First-principles data

Compound	Symmetry	Case	Method	Remark	Work function Φ [eV]
Co5Ga6	Immm	(001) surface, 6.0 Å film	DFT-r2SCAN	-	4.76
orthorhombic TiSi (titanium silicide)	Cmmm	(0 1 0) slab, 10.3 Å film	r2SCAN+rVV10	-	3.69
tetragonal Zr-In-Al compound Zr2InAl(1 1 0) surface	P4/mmm	6.5 Å film	DFT-HSE06	-	3.82
HfZrSn2Se8 (hafnium zirconium tin selenide)	-	freestanding sheet	vdW-DF3-opt2	doubtful	6.04
tetragonal MgZrSb (magnesium zirconium antimonide)	P4/nmm	(1 0 0) slab, 10.8 Å film	DFT-HSE06	-	3.97
cubic Nb-Ni-Cu-Al compound NbNiCuAl(1 1 0) surface	F-43m	10.6 Å film	DFT-HSE06	-	4.64
tetragonal Cd4SnSe5 (cadmium tin selenide)	I4/mmm	(1 1 0) slab, 11.4 Å film	DFT-PBEsol	doubtful	4.58
tetragonal Zr-Ta-Nb compound ZrTa2Nb3(1 1 0) surface	P4/mmm	9.3 Å film	AM05	-	3.92
SnSe2 (tin selenide)	-	Bi substituting for Se (Bi_Se) in a sheet, 1 in 24	TASK	doubtful	5.75
rhombohedral Au-Zn compound Au4Zn(10-11) surface	R-3m	10.0 Å film	r2SCAN+D4	-	4.80
tetragonal Ba-Bi compound Ba2Bi(1 0 0) surface	I4/mmm	10.4 Å film	DFT-PBEsol	-	2.16
tetragonal La-Ta-Fe compound LaTa2Fe3(1 1 0) surface	P4/mmm	4.3 Å film	DFT-PBEsol	-	3.50
Rh-Cu-Al compound RhCu4Al5	-	(110) thin film, about 9 Å thick ({310} on the underlying cubic axes), with Ag for the outermost Cu	DFT-HSE06	-	4.10
FeCoSi	-	(010) film, about 7 Å thick	BEEF-vdW	-	5.06
monoclinic Pd-Ag-Zn compound Pd8AgZn2(1 0 0) surface	C2/m	6.5 Å film	optPBE-vdW	-	4.95
Si2Te3	-	Al substituting for Si (4-fold site) in a sheet, 1 in 16	DFT-PBEsol	-	4.59
orthorhombic La5NiTe2 (lanthanum nickel telluride)	Pbam	(0 1 0) slab, 18.8 Å film	DFT (LDA)	-	3.04
tetragonal Ti-Pd compound TiPd3(1 0 0) surface	I4/mmm	5.8 Å film	HSEsol	-	4.48
orthorhombic Ni4GeSi(1 0 0) surface	Pmn21	3.7 Å film	DFT-PBEsol	-	4.84
rhombohedral SrLa2P (strontium lanthanum phosphide)	R3m	(11-20) slab, 6.1 Å film	DFT-r2SCAN	-	2.56
Pd4As	P-421c	(001) surface, 5.7 Å film	DFT-r2SCAN	-	4.62
Pd5Au	C2/m	(100) surface, 6.8 Å film	HSE12	-	5.48
monoclinic Ni-Au-Zn compound Ni6AuZn5(0 0 1) surface	P2/m	12.5 Å film	vdW-DF-cx	doubtful: the cells may differ in a second way, such as a distortion that only some of them made, so their differences needn't come from the stated change	4.52
V3C	Pnma	(010) surface, 13.1 Å film	DFT-r2SCAN	-	4.01